Calculated properties

r2SCAN predicts that the Sn 3d core level of Cu2SnS3 (Cc) (reference: white tin, in space group 141) has a binding energy EB (EF = 0) of 486.49 eV, a core-level shift of 1.59 eV, an initial-state contribution to the binding energy shift of 1.15 eV and a final-state relaxation component of ΔBE of 0.44 eV. r2SCAN predicts that the Rh(3d) photoemission peak of VRh (#65) (reference: rhodium, in space group 225) has a binding energy EB (EF = 0) of 307.54 eV, a core-level shift of 0.34 eV, an initial-state contribution to the binding energy shift of 0.08 eV and a final-state relaxation component of ΔBE of 0.25 eV. r2SCAN gives the Ru 3d core level of SrRuO3 (Pnma) (reference: ruthenium, in space group 194) a binding energy EB (EF = 0) of 280.96 eV, a core-level shift of 0.96 eV, an initial-state contribution to the binding energy shift of 1.38 eV and a final-state relaxation component of ΔBE of -0.42 eV. r2SCAN predicts that the Ti(2p) photoemission peak of Ti6Ge5 (#72) (reference: titanium, in space group 194) has a binding energy EB (EF = 0) of 453.85 eV, a core-level shift of 0.05 eV, an initial-state contribution to the binding energy shift of 0.08 eV and a final-state relaxation component of ΔBE of -0.03 eV.